DFT results

GW (G₀W₀@PBE) run on HgSb2Se2Cl2 in C2/m, no. 12, under biaxial strain of +0.8% in the (001) plane finished: calculated band gap = 1.51 eV
r2SCAN50 run on Au2ThCs2Te4 in C2/m, no. 12 finished: calculated band gap = 3.38 eV
DFT-PBEsol run on Zn3Hg2Pb2Te7 in R3m, no. 160, with the lattice vectors of Cd2Hg2Zn3Te7 finished: calculated band gap = 0.29 eV
LDA (VWN) run on AlCuTa2 in I4/mmm, no. 139 finished: calculated band gap = 0.00 eV
DFT (LDA) run on ilmenite-type TiZnO3 in R-3, no. 148 finished: calculated band gap = 2.97 eV; vs experimental value: band gap 3.1 eV
DFT-PBEsol run on GaZnHfMg in Pmmm, no. 47, +2.25% biaxial strain parallel to (010), zero out-of-plane strain finished: calculated band gap = 0.00 eV
LAK run on AlTe in I4/mcm, no. 140 finished: calculated band gap = 0.00 eV
DFT (r2SCAN) run on SrLa2O4 in Cmcm finished: calculated band gap = 3.11 eV
r2SCAN-L run on Pt5Pd2Ag in Amm2, no. 38 finished: calculated band gap = 0.00 eV
hybrid DFT (HSE06) run on β-Ga2O3 in C2/m, -1.5% biaxial strain in the (010) plane finished: calculated band gap = 4.30 eV; vs experimental value: unstrained Ga2O3 (C2/m): band gap 4.85 eV (300 K)
HSEsol run on Al2CuTi in Imm2, no. 44, with the lattice vectors of CoCuAl2 finished: calculated band gap = 0.00 eV
hybrid DFT (HSE06) run on ScNaSeTe in I212121, no. 24 finished: calculated band gap = 2.80 eV
hybrid DFT (HSE06) run on layered antiperovskite Li7O2Br3 finished: calculated band gap = 6.04 eV
DFT (r2SCAN) run on NbTa in P21/m, no. 11 finished: calculated band gap = 0.00 eV
SCAN0 run on InCdYO4 in R3m, no. 160, with the lattice vectors of ScCdInO4 finished: calculated band gap = 3.63 eV
vdW-DF3-opt2 run on Ga2PdLaSi in Imm2, no. 44 finished: calculated band gap = 0.00 eV
DFT (r2SCAN) run on BiCuOTe in P4/nmm, no. 129, uniaxial [100] strain of -0.75% (remark: doubtful: the gap is so narrow that the bands may be crossed or inverted) finished: calculated band gap = 0.02 eV; vs experimental value: unstrained BiCuOTe (P4/nmm): band gap 0.4 eV (approximate value)
HISS run on BiZr2Sb in R3m, no. 160, uniaxial strain ∥ [0001]: -2.25%, transverse dimensions constant finished: calculated band gap = 0.00 eV
rMS-RPBEl run on In3Ru in P42/mnm, no. 136, uniaxial strain ∥ [110]: +2.4%, transverse dimensions constant finished: calculated band gap = 0.29 eV
MS-PBEl run on TaSe2H in R3m finished: calculated band gap = 1.80 eV
DFT-PBEsol run on GaBaN in P4/nmm, no. 129, with the lattice vectors of SrGaN finished: calculated band gap = 0.00 eV
hybrid DFT (HSE06) run on CoFeSrSi2 in I-4m2, no. 119, under biaxial strain of +0.75% in the (001) plane finished: calculated band gap = 0.00 eV
hybrid DFT (HSE06) run on BaO3 in Aea2, no. 41, P = 10 GPa finished: calculated band gap = 5.10 eV
hybrid DFT (HSE06) run on AlBN2 in Cm, no. 8 finished: calculated band gap = 4.25 eV
hybrid DFT (HSE06) run on Mg2C in Fm-3m, +3% biaxial strain in the (001) plane, other dimensions held finished: calculated band gap = 1.21 eV
r2SCAN+D3(BJ) run on Sb4S4I3Cl in Cm, no. 8, with the lattice vectors of Sb4Se4I3Cl finished: calculated band gap = 1.27 eV
hybrid DFT (HSE06) run on SnLaRbBr6 in P312, no. 149 finished: calculated band gap = 4.27 eV
hybrid DFT (HSE06) run on ScTeSe in P1, no. 1 finished: calculated band gap = 0.00 eV
hybrid DFT (HSE06) run on NbAlSr2O6 in Fm-3m, no. 225 finished: calculated band gap = 4.61 eV
DFT (r2SCAN) run on ZnCdMn2O4 in I-42m, no. 121 (remark: not the ground state) finished: calculated band gap = 0.00 eV
hybrid DFT (HSE06) run on CdCu2GeSeSTe2 in Cm, no. 8 finished: calculated band gap = 0.69 eV
hybrid DFT (HSE06) run on Ba4BiAsO8 in Cmmm, +0.75% uniaxial strain along [100] finished: calculated band gap = 2.63 eV